[HSE06 hybrid DFT] N dangling bond (backed by three Ga) with added H near the interface of Al2O3 on Al0.25Ga0.75N(0001), interface 2 (Al₂O₃ on N-polar Al₀.₂₅Ga₀.₇₅N(0001̄)), 1.2 Å into the Al₀.₂₅Ga₀.₇₅N (remark: one site in one model; shallow levels aren't counted; a lower structure may be missing): stable charge across the gap of Al0.25Ga0.75N = 0.00 e